Calculated properties

compound  symmetry  case  method  remark  result
Sc-doped, O-deficient tetragonal Hf0.75Zr0.25O2 (P42/nmc) with Sc on 6.25% of cation sites and compensating vacancies on 1.56% of O sites  -  no applied stress, one SQS realization with cell contents Hf23Zr7Sc2O63  HSE06  not checked against measurements  mean optical dielectric constant 4.50
monoclinic hafnia  P21/c, #14  ruthenium interstitial defect (Ru_i), charge +3, spin 1/2, about Ci symmetry, nucleus: O with 1 Ru at 2.01 Å and 3 Hf at 2.13 to 2.22 Å, 2.01 Å from the atom with the most spin, mean of 2 alike  r²SCAN on HSE06 geometries  in a test radical the isotropic part was over 25% off the all-electron value  isotropic hyperfine parameter a for ¹⁷O -5.57 MHz; ¹⁷O axial hyperfine parameter b with A∥ = a + 2b -7.04 MHz
aqueous conversion of [Fe(C2H5NO2)(OH)(H2O)4]²⁺ (octahedral, sextet, ligand bound by 1 carboxyl O, protonated at amine N) to [Fe(C2H4NO2)(H2O)4]²⁺ (octahedral, sextet, ligand bound by 1 amine N and 1 carboxyl O)  -  balanced by liquid water; ligand, in any protonation state: glycinate  LC-ωPBE-D3(BJ)/SMD//B3LYP-D4 with no outer waters  not checked against measurements  standard free energy change ΔG° at 25 °C 7.9 kJ/mol
amorphous In-Ga-Zn oxide (In:Ga:Zn = 1:3:6)  -  11 O atoms (those within 4 Å of the defect) at an O vacancy holding one H (charge -1; as H on metal; the missing O was bonded to 1 In, 1 Ga and 2 Zn; nearest metals Ga at 1.9 Å, Zn at 2.0 Å, Zn at 2.3 Å, In at 2.9 Å and Zn at 3.5 Å)  r²SCAN  not checked against measurements; a learned potential made the glass; it may ionize in a larger cell; metals trap two of the electrons, and in HSE06 such forms are almost never as stable as charge +1; without the cell's charged background, about 0.2 eV higher per unit of positive charge  average initial-state O 1s BE shift vs. the same atoms in the defect-free cell 0.00 eV
low-density amorphous structure of InGaZnO4 at 4.75 grams per cubic centimetre  -  Zn atom (bonded to 4 O; 2.64 Å from the defect) at interstitial H (charge -1; as a hydroxyl; nearest metals Zn at 2.5 Å, In at 2.6 Å, Zn at 2.6 Å, In at 3.0 Å and Zn at 3.0 Å)  r²SCAN  such values missed their lab check; a learned potential made the glass; it may ionize in a larger cell; metals trap two of the electrons, and in HSE06 such forms are almost never as stable as charge +1  ⁶⁷Zn quadrupolar coupling constant C_Q 25.7 MHz; quadrupolar asymmetry 0.19
AuAl  P21/m, #11  aluminum atoms randomly occupying gold lattice sites, Au-site fraction 12%, overall site fraction 6.0/100  r²SCAN on PBEsol geometries  the perfect host distorts too; a cell changed shape, which a film might not allow  density of states at the Fermi level 0.22 states/(eV atom)
lone rhenium (Re) atom on free-standing monolayer h-BN with a six-atom vacancy cluster forming one ring  -  -  rev-vdW-DF2 on r²SCAN+rVV10 geometries  the same calculation in r2SCAN+rVV10 missed its lab check; a second code binds it more weakly  Eb at the lowest-energy site, relative to the free atom (positive = bound) 6.35 eV
Zr  P63/mmc  slip by 1/3[2-1-10] on (0001)  r²SCAN  -  slip vector magnitude 3.245 Å
aqueous-phase scission of the germanium–silicon bond in Ge(SiH3)2(OH)-SiH3 (a molecular model for SiGe) by the F⁻ ion  -  explicit solvation by 3 further H2O, 1 mol dm⁻³ etchant, by an associative mechanism  LC-ωPBE-D3(BJ)/SMD//B3LYP-D4  this method missed its lab check; ωB97M-V's barriers for Ge and SiGe are far above those from measured etch rates  Gibbs free energy barrier at 25 °C (largest rise from the reactants or any preceding minimum) 160.3 kJ/mol; log10 k (Eyring, per bond, k in s⁻¹, 25 °C, 1 M etchant) -15.3
reaction between surface-bound NH2 and one oxygen adatom to give NH and OH, both adsorbed, on the N-terminated (10-11) face of epsilon-phase TaN  -  -  rev-vdW-DF2  the barrier may be too low, as DFT didn't follow the whole path; a much lower path may exist  dTS(N-H), breaking bond 1.33 Å; H-O separation at the saddle point for the nascent bond 1.17 Å; imaginary frequency of the transition state (magnitude, rigid slab) 934 1/cm; net atomic Bader charges summed over the adsorbate in the transition state -1.66 e; ZPE correction to Ea,fwd -0.13 eV
gaseous Fe(PF3)3  -  name: tris(trifluorophosphine)iron  PBE0-D3(BJ)//ωB97X-D3(BJ)  not checked against measurements; a ground state's spin is unsure  adiabatic electron affinity Eea 1.98 eV; anion vertical electron detachment energy (VEDE) 2.27 eV
a-Ga-Zn-O (cation ratio Ga:Zn = 1:5)  -  O atom (bonded to 1 Ga and 3 Zn; 2.91 Å from the defect) at an O vacancy holding one H (charge -1; as H on metal; the missing O was bonded to 4 Zn; nearest metals Zn at 1.7 Å, Zn at 2.1 Å, Zn at 2.2 Å, Zn at 2.7 Å and Ga at 3.1 Å)  r²SCAN  not checked against measurements; a learned potential made the glass; it may ionize in a larger cell; metals trap two of the electrons, and in HSE06 such forms are almost never as stable as charge +1; without the cell's charged background, about 0.2 eV higher per unit of positive charge; with the core hole its sign may differ  ΔEB(O 1s, initial state) with respect to the pristine-film O average -0.34 eV; ΔEB(O 1s, initial state) with respect to the same site in the defect-free cell -0.10 eV
C_O point defect close to the interface of amorphous Al2O3 on amorphous InGaZnO4  -  a-InGaZnO4 side of interface 1, d = 1.2 Å  HISS  one site in one model; a metastable level in HSE06; the glass itself may hold the carrier; includes a wider rearrangement of the stack; the same calculation in HSE06 missed its lab check  E(+3/+2) − EV, with EV of amorphous InGaZnO4 3.36 eV; E(+2/+1) − EV, with EV of amorphous InGaZnO4 3.03 eV; E(+1/0) − EV, with EV of amorphous InGaZnO4 3.43 eV
SiH3Cl* dissociation to SiH2Cl* + H* at the (110) surface of molybdenum  -  -  r²SCAN+rVV10//rev-vdW-DF2  not checked against measurements  reaction energy for separately adsorbed reactants and products -0.43 eV
gaseous GeH2F2  -  name: difluorogermane  binary-encounter-Bethe (BEB) theory on Hartree-Fock orbitals with an ωB97M-V threshold  not checked against measurements  200 eV total electron ionisation (EI) cross-section 4.53 Å²; 500 eV total electron ionisation (EI) cross-section 2.88 Å²; 1000 eV total electron ionisation (EI) cross-section 1.81 Å²
nitrogen incorporated in place of oxygen in an amorphous oxide of In, Ga and Zn in the atomic ratio 3:1:2  -  O site, originally CN = 4 with r(O–In) = 2.10, 2.18, 2.21, 2.27 Å  r²SCAN  a learned potential made the glass; not checked against measurements, and a related check on crystals missed; one site in one model; includes a lasting rearrangement of the glass  (−/+) defect level above the top of the valence band 0.73 eV
methylated a-SiO2 (SiOCH model) with 2.8 Si-CH3 and 1.4 OH per nm²  -  bis(ethylcyclopentadienyl)ruthenium adsorbed on a full inhibitor layer of bis(dimethylamino)dimethylsilane (bound by SiMe2(NMe2)2 + H* → SiC4H12N* + C2H7N; 0.7 per nm²), simulation cell cross-section 1.45 nm²  r²SCAN+rVV10  not checked against measurements; one patch of a glass that a learned potential made; the slab may have a lower form  ΔE_ads for the molecularly adsorbed state (negative = stable) -0.76 eV
loss of one I atom from adsorbed SiH2I2 to the Co/Si-terminated CoSi(100) surface, leaving SiH2I* and I*  -  -  optB88-vdW//rev-vdW-DF2  the same calculation in rev-vdW-DF2 missed its lab check; an adsorbate has partly split; it probably has a faster way to split  activation energy from the adsorbed reactant 0.09 eV
single gas-phase pair of neutral P and Ru atoms  -  lowest state identified, spin-unrestricted SCF  scalar-relativistic MP2  unlike r2SCAN's  net number of unpaired electrons at 0.7 Å 1; net number of unpaired electrons at 0.9 Å 1; net number of unpaired electrons at 2 Å 1
β-Si3N4(0001) with 6.0 NH2 and 6.0 NH per nm²  -  band of the N-H stretch of hydrogen-bonded NH2 bonded to Hf and Si (one mode per cell) at the reacting site after the step N-H* + Hf(OMe)4 → N-Hf(OMe)3* + MeOH, 1.5 nm² cell  rev-vdW-DF2  the product may have lower forms  d_avg of the bonds involved in the stretching mode 1.035 Å
zinc-blende boron phosphide  -  ruthenium-on-boron substitution (Ru_B), defects of charge +1, ignoring scattering from mobile carriers  HSE06 (partly with r²SCAN force constants) + T-matrix and Boltzmann transport  the same calculation in r2SCAN missed its lab check on dopants that give free carriers; from a small supercell, whose images affect the defect strongly  300 K lattice thermal conductivity at a defect density of 1E17 cm-3 528 W/mK; lattice thermal conductivity κL (300 K, 1e18 defects/cm³) 488 W/mK; κL at room temperature with 1 × 10¹⁹ defects/cm³ 361 W/mK; 300 K lattice thermal conductivity at a defect density of 1E20 cm-3 161 W/mK; lattice part of the thermal conductivity at room temperature with 1 × 10²¹ defects per cm³ 47.5 W/mK
the reaction CHNH2* → NH2* + CH* on Si-terminated hexagonal MoSi2(10-11)  -  -  optB88-vdW//rev-vdW-DF2  not checked against measurements  reaction energy for separately adsorbed reactants and products -1.13 eV
amorphous Al2O3 with 7.2 OH per 100 Å² of surface  -  reaction O-H* + MoO2Cl2 → O-MoO2Cl* + HCl at a full inhibitor layer of hexafluoroacetylacetone (enol) (bound by Hhfac + OH* → C5HO2F6* + H2O; 2.7 per nm²), cell footprint 1.11 nm², gas pressure set to 10 Pa  transition-state theory on rev-vdW-DF2//r²SCAN+rVV10  not checked against measurements; one patch of a glass that a learned potential made; the slab has a lower form; with estimated vibrations  log10 of the net turnover frequency in s⁻¹ at 250 °C, neglecting competing reactions -12.4; log10 of the net turnover frequency in s⁻¹ at 400 °C, neglecting competing reactions -9.9; log10 of the net turnover frequency in s⁻¹ at 550 °C, neglecting competing reactions -8.2
gaseous Mo(PMe3)⁻  -  sextet, anion of: (trimethylphosphine)molybdenum  ωB97X-D3(BJ)  -  Mo–P interatomic distance 2.543 Å
an isolated pair of neutral Kr atoms  -  lowest electronic state found, relative to the separate atoms  scalar-relativistic PBE0  the same calculation in r2SCAN missed its lab check on noble gases' repulsion below 80 eV  pair potential V(r) at r = 2.2 Å 4.559 eV; pair potential V(r) at r = 2.4 Å 2.429 eV; pair potential V(r) at r = 2.6 Å 1.267 eV; pair potential V(r) at r = 2.8 Å 0.645 eV; pair potential V(r) at r = 3 Å 0.319 eV; pair potential V(r) at r = 3.25 Å 0.125 eV
ordered Hf0.5Zr0.5O2  Pc, #7  lanthanum-on-zirconium substitution (La_Zr), ferroelectric orthorhombic phase with alternating (001) planes of Hf and Zr, q = -1  r²SCAN  -  Bader charge of one O atom 4.6 Å from the defect center -1.33 e
non-crystalline Si2N2O  -  reaction Si-N + NH3 → Si-NH2 + H-N of one molecule with one Si-N bond, lowest located in a site search for this bond type  rev-vdW-DF2 on r²SCAN+rVV10 geometries  the same calculation in r2SCAN+rVV10 missed its lab check on reaction energies; a learned potential made the glass  energy of reaction from the separated gas molecule and glass, negative when energetically favored -0.82 eV
bare W(110) surface  -  ordered monolayer of the carboxylic acid C13H26O2 (R-COOH → RCOO* + ½ H2, R = dodecyl), grafting density 3.54 molecules/nm², 1 per simulation cell  r²SCAN+rVV10 on rev-vdW-DF2 geometries  not checked against measurements; a carboxylate has bent over, and binds through its carbon too; a packing with broken molecules is lower, so the layer may not last  energy of reaction per attached molecule starting from the unfunctionalised substrate and the gas (negative if downhill) -3.38 eV
amorphous SiO2/amorphous InGaZnO4 heterostructure  -  model's 2 O atoms bonded to two Ga and two Zn in the amorphous InGaZnO4 in a stack  PBEsol on HSE06 geometries  atoms' shifts narrowly missed their lab check; one small model of the interface  mean initial-state O 1s binding energy shift relative to the average in the amorphous InGaZnO4 interior -0.05 eV; minimum initial-state ΔBE(O 1s) vs. mean line in the a-InGaZnO4 interior -0.16 eV; O 1s ΔBE_max (initial state, vs. a-InGaZnO4 interior mean) 0.07 eV
aqueous cleavage of the Sn-O bond of Sn(OH)3-OGa(OH)2(H2O) (a cluster model of an oxide of In, Ga, Zn or Sn, such as IGZO or ITO) by HF  -  with 3 extra explicit water molecules and 1 M etchant, route where the new group first attaches to the metal  ωB97M-V/C-PCM//B3LYP-D4  this method missed its lab check; the metal has fewer neighbors than in many solids, so may react far more easily than its film; the metal may hold too few waters; ωB97M-V's barriers on metals are below measured ones; forms with a further bridge, which can be much lower, were left out  Gibbs free energy barrier at 25 °C (largest rise from the reactants or any preceding minimum) 55.6 kJ/mol; log10 k (Eyring, per bond, k in s⁻¹, 25 °C, 1 M etchant) 3.1
HfNi3  P63/mmc, #194  relaxed using the r2SCAN functional  PBEsol  -  Fermi velocity averaged over the Fermi surface 3.91 ×10⁵ m/s
Cl/Ge(110)  -  reaction SiH4(g) + Cl* → H* + SiH3Cl(g) (exchange with a surface group; the two bonds swap partners) at a surface Ge atom, periodic surface cell, 1.36 nm²  rev-vdW-DF2//r²SCAN+rVV10  not checked against measurements; includes the strain of a crowded layer  activation energy with respect to the adsorbed reactant 1.72 eV; transition-state energy relative to the separated reactants 1.45 eV; Ea,rev (from adsorbed products) 2.34 eV; overall energy barrier including desorption (largest rise from any state to a later one) 1.72 eV